When La18 O42 Po1 Ta4 Th1 (space group Cm) (non-spin-polarized) is calculated with r²SCANh, the formation energy per atom is -3.5 eV per atom. We ran r²SCAN+rVV10 on Na<sub>2</sub>Ge(OH)<sub>6</sub> (sodium hexahydroxogermanate) (space group R-3) and found that its calculated density is 2.95 g/cc, its energy above the convex hull of competing phases is -11 meV per atom and its E<sub>coh</sub> is 3.95 eV per atom. We ran PBEsol on B-tantalum pentoxide and found that its shear modulus G is 72 GPa and its modulus of elasticity is 183 GPa. As measured, Ta2O5 (phase not stated) has a shear modulus of 58 GPa (effective C44 of textured sputtered film, surface acoustic waves) and a Young's modulus of 116 GPa (film, ion-beam sputtered, 150 nm on fused silica, nanoindentation continuous stiffness). We ran r²SCAN+rVV10 on CaAl<sub>2</sub>S<sub>4</sub> (calcium thioaluminate) (space group P-3m1) and found that its magnetization M is 0.0 μ_B/atom. When Al17 Ba3 Co4 (space group Cmmm) is calculated with r2SCAN, the formation energy per atom is -0.4 eV per atom. We ran r²SCAN+rVV10 on AlSb (space group Pnnm) and found that its calculated density is 4.12 g/cc and its E<sub>coh</sub> is 3.42 eV per atom. When AlSb (F-43m) is measured, the density is 4.28 g/cm³ and the cohesive energy is 652 kJ/mol (heats of formation). When O1 Ti3(601) (space group Pmma) is calculated with r2SCAN, the surface energy σ is 2.2 J m⁻². We ran r²SCAN+U+rVV10 on Ca2CuO2I2 (space group P4/mcc) and found that its calculated density is 4.56 g/cc and its energy above the convex hull of competing phases is 22 meV per atom.